Within GGA-PBEsol, Sr2AgAl (Fm-3m) (on the lattice of Sr2AgZn) is found to have an electron-phonon coupling constant λ of 0.446 and an electron mean free path (EMFP) at room temperature of 4.553 nm.

Al<sub>2</sub>Ta (Pmmn) was studied in r²SCAN, where its electron-phonon coupling constant λ equals 0.499 and its electron mean free path (EMFP) at room temperature equals 6.972 nm.

InZrSc<sub>2</sub> (Pmm2) was studied in r²SCAN, where its electron-phonon coupling constant λ equals 0.309 and its electron mean free path (EMFP) at room temperature equals 5.218 nm.

Within r²SCAN, ZrHf<sub>3</sub>N<sub>4</sub> (Pmmm) is found to have an electron-phonon coupling constant λ of 0.909 and an electron mean free path (EMFP) at room temperature of 4.349 nm.

Within r²SCAN, TaVP<sub>2</sub> (Pmc2<sub>1</sub>) is found to have an electron-phonon coupling constant λ of 0.328 and an electron mean free path (EMFP) at room temperature of 4.515 nm.

Within r²SCAN, Cu<sub>4</sub>Ti<sub>3</sub>Zr (P4mm) (remark: doubtful) is found to have an electron-phonon coupling constant λ of 0.343.

Within r²SCAN, MoTa<sub>2</sub>CN<sub>2</sub> (Ama2) is found to have an electron-phonon coupling constant λ of 0.179 and an electron mean free path (EMFP) at room temperature of 15.24 nm.

Within r²SCAN, MoIr7 (Fm-3m) is found to have an electron-phonon coupling constant λ of 0.387 and an electron mean free path (EMFP) at room temperature of 8.446 nm.

NiTa<sub>3</sub> (Pm-3n) was studied in r²SCAN, where its electron-phonon coupling constant λ equals 0.778 and its electron mean free path (EMFP) at room temperature equals 2.694 nm.

NbTaAsP (Imm2) was studied in GGA-PBEsol (remark: doubtful), where its electron-phonon coupling constant λ equals 0.054 and its electron mean free path (EMFP) at room temperature equals 41.43 nm.

Within r²SCAN, Ta<sub>2</sub>ZrNbN<sub>4</sub> (Pmm2) (keeping the HfZrTa<sub>2</sub>N<sub>4</sub> lattice) is found to have an electron-phonon coupling constant λ of 0.434 and an electron mean free path (EMFP) at room temperature of 5.266 nm.

Pd<sub>2</sub>B (C2/m) (keeping the Ni<sub>2</sub>B lattice) was studied in GGA-PBEsol, where its electron-phonon coupling constant λ equals 0.190 and its electron mean free path (EMFP) at room temperature equals 24.60 nm.